Simulation summary

According to HSE06, BaZrTiO5 in No. 15 (at the lattice parameters of BaZrGeO5) has a calculated lowest direct bandgap of 5.249 eV and a median photon energy hν for optical transitions of 9.733 eV. At the HSE06 level, CdGaAlSe3Te in No. 1 shows a calculated lowest direct bandgap of 2.544 eV, a Hill-averaged shear modulus GH of 19.39 GPa, a Poisson's ratio (Voigt–Reuss–Hill average) of 0.310, a polycrystalline longitudinal sound velocity of 3.795 km/s, an aggregate shear-wave velocity VS of 1.992 km/s and an elastic-constant Debye temperature TD of 218.8 K. According to MN12-SX, C7H5Br2NO2 in No. 2 ([001] axis strained uniaxially by +3%) has a calculated lowest direct bandgap of 3.841 eV. According to GW (G0W0 from PBE), NaBaTiBiO6 in No. 216 (-0.5% (001) biaxial strain) has a calculated lowest direct bandgap of 2.541 eV.